With HSE06, we obtain for substitutional Tc in c-Si (charge +1, spin 1, about Td symmetry, nucleus: Si with 3 Si at 2.36 Å and 1 Tc at 2.42 Å, 2.42 Å from the atom with the most spin, mean of 4 alike) (remark: not fully relaxed; the isotropic part lacks core polarization) a weakest principal silicon-29 hyperfine coupling of 27.0 MHz, a ²⁹Si hyperfine parameter A2 (principal values ordered by magnitude) of 27.0 MHz and a ²⁹Si HF tensor principal value Aii (largest in magnitude) of 34.2 MHz.
Calculations on Fe on the Si site in 4H-SiC (4H polytype, charge -1, spin 5/2, on the hexagonal site of Si, about C3v symmetry, nucleus: Si with 4 C at 1.85 to 1.90 Å, 3.08 Å from the atom with the most spin, mean of 3 alike) with HSE06 (remark: the isotropic part lacks core polarization) yield a weakest principal silicon-29 hyperfine coupling of -2.02 MHz, a ²⁹Si hyperfine parameter A2 (principal values ordered by magnitude) of -2.51 MHz and a ²⁹Si HF tensor principal value Aii (largest in magnitude) of -4.14 MHz.
With HSE06, we obtain for a silicon–nitrogen divacancy in β-Si3N4 (charge +1, spin 1, on the N site with 3 Si at a mean 1.73 Å, about C1 symmetry, nucleus: Si with 4 N at 1.69 to 1.74 Å, 1.69 Å from the atom with the most spin) (remark: the isotropic part lacks core polarization) a weakest principal silicon-29 hyperfine coupling of 9.59 MHz, a ²⁹Si hyperfine parameter A2 (principal values ordered by magnitude) of 13.3 MHz and a ²⁹Si HF tensor principal value Aii (largest in magnitude) of 14.2 MHz.
Calculations on Mg on Si's site next to N on O's site in alpha-quartz SiO2 in P3221 (charge +1, spin 1, about C1 symmetry, nucleus: Si with 3 O at 1.59 to 1.60 Å and 1 N at 1.93 Å, 1.93 Å from the atom with the most spin) with HSE06 (remark: the isotropic part lacks core polarization) yield a weakest principal silicon-29 hyperfine coupling of -15.8 MHz, a ²⁹Si hyperfine parameter A2 (principal values ordered by magnitude) of -17.2 MHz and a ²⁹Si HF tensor principal value Aii (largest in magnitude) of -24.8 MHz.